HfO2 in the tetragonal P42/nmc phase, at zero stress by r2SCAN+rVV10 => Born effective charge Z* of Hf (average) 5.28 e, Born effective charge Z* of O (average) -2.64 e
Hf-doped wurtzite GaN with Hf on 12.5% of cation sites and charge-compensating vacancies on 4.17% of cation sites, 0 GPa, Ga40Hf6N48 quasirandom supercell, single configuration by DFT (r2SCAN) (remark: not checked against measurements) => square of the thickness-mode electromechanical coupling factor kt 4.3 %
polar orthorhombic (Pca21) ZrO2 with Sc on 6.25% of the cation sites and compensating vacancies on 1.56% of the O sites, (111) film at +3% biaxial strain, one quasi-random Zr30Sc2O63 cell, single domain, axis 1 the long one and 3 along the polarization as counted from fluorite by r2SCAN+rVV10 (remark: the polar phase is strongly distorted) => clamped-ion piezoelectric constant e33 0.54 C/m², internal-strain part of the piezoelectric stress constant e33 -2.57 C/m², clamped-ion elastic stiffness C33 411 GPa
Al2La in Fd-3m, No. 227, Vac_Al by RPBE + transition-state theory with r2SCAN vibrations (remark: the same calculation in r2SCAN missed its lab check on diffusion in compounds) => base-10 logarithm of the defect diffusivity in cm²/s at 300 °C -9.1
SnI2 + Br channel of gas-phase SnBrI2 dissociation by CCSD(T)//ωB97X-D3(BJ) (remark: not checked against measurements) => D_0 1.54 eV
interstitial Sr in amorphous Al2O3, charge state 0, averaged over the lowest-energy site in each cell by DFT (r2SCAN) (remark: a learned potential made the glass; charge or spin leaves the guest in some cells) => atoms-in-molecules (AIM) charge on Sr 1.60 e, total magnetization 0 μ_B
Cu2Al3 in P-3m1, interstitial N by LAK + defect scattering theory (remark: not checked against measurements) => average residual resistivity per at.% over crystal directions, dilute limit 25.2 μΩ cm per at.%
NiSi in Pnma, No. 62, nitrogen displaced off-center from the silicon lattice site by DFT-PBEsol (remark: not checked against measurements) => ΔEf relative to the most stable N site (Ni-rich limit set by E_f = 0 for a native defect) 0.14 eV, ΔEf relative to the most stable N site (Si-rich limit set by E_f = 0 for a native defect) 3.94 eV, E_f − E_f,min for N sites at mid-range chemical potentials 1.88 eV
H-passivated Si(001)-(2×1), reaction Si2H6(g) + H* → SiH3* + SiH4(g) (exchange with a surface group; the molecule's Si atom gives one of its own H atoms to the leaving group, and takes the surface's) at a surface Si atom, cell cross-section 2.36 nm² parallel to the surface by RPBE//r2SCAN+rVV10 (remark: not checked against measurements) => activation barrier from the adsorbed state 1.55 eV, TS energy vs. separated reactants 1.94 eV, reverse barrier from the adsorbed products 1.86 eV, overall energy barrier including desorption (largest rise from any state to a later one) 1.94 eV
layered hexagonal AlN doped with 8.33 cat% Sc, held flat, Al44Sc4N48 SQS supercell, one configuration, coherent with wurtzite (0001) at 0% biaxial strain by DFT (LDA) (remark: not checked against measurements) => energy above the wurtzite film 343.2 meV per formula unit
a-InGaZnO4 (low density, 4.75 g/cc), Ga atom (bonded to 4 O at 1.83 to 1.93 Å), non-defective cell, melt-quench realization 6 by DFT (r2SCAN) (remark: such values missed their lab check; a learned potential made the glass) => ⁷¹Ga NMR quadrupolar coupling parameter C_Q 23.1 MHz, quadrupolar asymmetry parameter ηQ 0.69
reaction Rh(CH2CHCHCH2)Cp(g) + 47/2 H2O2(g) → Rh(s) + 9 CO2(g) + 29 H2O(g) by rev-vdW-DF2 (remark: this method missed its lab check, putting depositions too far uphill) => reaction energy from total electronic energies -73.90 eV, Gibbs reaction energy at 200 °C, all gases at 1 bar each -82.96 eV, Gibbs reaction energy at 300 °C, all gases at 1 bar each -84.76 eV, Gibbs reaction energy at 400 °C, all gases at 1 bar each -86.51 eV
Yb-doped m-Hf0.5Zr0.5O2 (P21/c), 12.5 cat% Yb, with 3.12% compensating O vacancies, 0 GPa, Hf14Zr14Yb4O62 quasirandom supercell, single configuration by DFT (r2SCAN) => εr^S (static, mean) 17.9, smallest principal component of the clamped static dielectric tensor 15.3, intermediate principal value of the clamped static dielectric tensor 18.4, greatest principal value of the static relative permittivity tensor at zero strain change 20.0
dissociation step *CH3C(O)2CC(CH)O → *CH3C(O)O + *CHC(C)O on the (10-15) facet of Ru by harmonic transition-state theory on RPBE//rev-vdW-DF2 => log10(kf/s⁻¹) at 200 °C 6.8, log10(kf/s⁻¹) at 300 °C 8.0, log10(kf/s⁻¹) at 400 °C 8.9, lg(k_rev/s⁻¹) at 300 °C, site-normalised, unit coverages -8.4
wurtzite AlN with Zn on 4.17% of the cation sites and V on 2.08% of the cation sites, stress-free, one quasi-random Al45Zn2VN48 cell, single domain by DFT (LDA) (remark: not checked against measurements) => elastic stiffness coefficient c11 (Voigt notation) 383 GPa, elastic stiffness coefficient c12 (Voigt notation) 144 GPa, elastic stiffness coefficient c13 (Voigt notation) 115 GPa, elastic stiffness coefficient c33 (Voigt notation) 355 GPa, elastic stiffness coefficient c44 (Voigt notation) 110 GPa
an isolated pair of neutral Rb and Cs atoms, lowest electronic state found, relative to the separate atoms by scalar-relativistic ωB97M-V (remark: not checked against measurements) => two-body interaction energy at 0.8 Å separation 618.7 eV, two-body interaction energy at 0.9 Å separation 399.8 eV, two-body interaction energy at 1 Å separation 271.5 eV, two-body interaction energy at 1.1 Å separation 190.6 eV, two-body interaction energy at 1.2 Å separation 136.4 eV, two-body interaction energy at 1.3 Å separation 98.23 eV
amorphous SiO2 surface with an OH density of 4.1 nm⁻², bis(ethylcyclopentadienyl)ruthenium adsorbed on a full inhibitor layer of tris(dimethylamino)(methyl)silane (bound by SiMe(NMe2)3 + H* → SiC5H15N2* + C2H7N; 1.4 per nm²), less one molecule per cell,, 1.45 nm² slab cell, gas phase at 10 Pa by transition-state theory on HSE06-D3(BJ)//r2SCAN+rVV10 (remark: not checked against measurements; one patch of a glass that a learned potential made; the slab has a lower form; with estimated vibrations) => common logarithm of the fraction of sites occupied by the intact molecule at equilibrium at 250 °C, disregarding reactions -3.2
single Ir atom on freestanding 1T-ZrS2 monolayer with two S vacancies at nearest sites on opposite faces, activated state for permeation through the membrane by r2SCAN+rVV10 => distance of the atom from the monolayer mid-plane 0.23 Å, atoms-in-molecules (AIM) charge on Ir -1.03 e, d_min(Ir–Zr) 2.43 Å, d_min(Ir–S) 2.51 Å, distortion energy of the sheet 0.87 eV
pair of neutral Si and K atoms in vacuum, lowest electronic state found, relative to the separated-atom limit by scalar-relativistic MP2 (remark: not checked against measurements) => two-body interaction energy at 0.45 Å separation 884.7 eV, two-body interaction energy at 0.5 Å separation 657.8 eV, two-body interaction energy at 0.6 Å separation 392.4 eV, two-body interaction energy at 0.7 Å separation 255.0 eV, two-body interaction energy at 0.8 Å separation 175.9 eV, two-body interaction energy at 0.9 Å separation 122.9 eV
Al3Nb in I4/mmm, No. 139, Co_Al, Al on 4d in the ideal crystal, tetragonal D0_22 polymorph by RPBE + defect scattering theory (remark: not checked against measurements; only the initial slope, as a whole at.% may add far less; the functionals differ widely) => average residual resistivity per at.% over crystal directions, dilute limit 156 μΩ cm per at.%
reaction Mo((CH3)3CN)2(N(CH3)2)2* → Mo((CH3)3CN)(N(CH3)2)2* + (CH3)3CN* on Mo(110) precovered with 1.7 N(CH3)2 per nm², 1.75 nm² of surface per periodic cell by rev-vdW-DF2 => length of the breaking Mo-N bond in the transition state 2.45 Å, imaginary frequency of the transition state (magnitude, rigid slab) 112 cm-1, net Bader charge of the adsorbate at the transition state -1.78 e, E_ZPE(TS) − E_ZPE(IS) -0.08 eV
C in Fd-3m, W on C's site, charge +2 by DFT (r2SCAN) (remark: such values missed their lab check) => initial-state EB(defective) − EB(pristine) for C 1s, averaged over 3 atoms 1.8 Å from the defect center 1.51 eV, initial-state C 1s core-level binding energy shift relative to the pristine crystal for an atom 2.1 Å from the defect center 1.00 eV, initial-state EB(defective) − EB(pristine) for C 1s, averaged over 3 atoms 2.2 Å from the defect center 2.77 eV, initial-state EB(defective) − EB(pristine) for C 1s, averaged over 3 atoms 2.5 Å from the defect center 2.38 eV, initial-state EB(defective) − EB(pristine) for C 1s, averaged over 5 atoms 2.7 Å from the defect center 1.71 eV, initial-state EB(defective) − EB(pristine) for C 1s, averaged over 2 atoms 3.6 Å from the defect center 1.77 eV
Hf2Ni2Sn in P4/mbm, No. 127, r2SCAN-optimized geometry by r2SCAN + SOC => G/A (ballistic) across (001) 0.698 ×10¹⁵ S/m², G/A (ballistic) across (100) 0.246 ×10¹⁵ S/m², G/A (ballistic) across (110) 0.239 ×10¹⁵ S/m², G/A (ballistic) across (101) 0.645 ×10¹⁵ S/m², G/A (ballistic) across (111) 0.604 ×10¹⁵ S/m²
ZrCo3B2 in R-3m, No. 166, r2SCAN-optimized geometry by HSE06 + Boltzmann transport with a constant relaxation time (remark: the same calculation in r2SCAN missed its lab check on Hall coefficients for a constant mean free path; so anisotropic that a polycrystal's value can lie far from the mean) => initial slope dρ_H/dB of the ordinary Hall resistivity for B ∥ a at 295 K (negative if electron-like) 3.31 ×10⁻¹⁰ m³/C, low-field ordinary Hall coefficient RH at 295 K for B ∥ c -1.51 ×10⁻¹⁰ m³/C, orientationally averaged weak-field ordinary Hall coefficient at 295 K 1.70 ×10⁻¹⁰ m³/C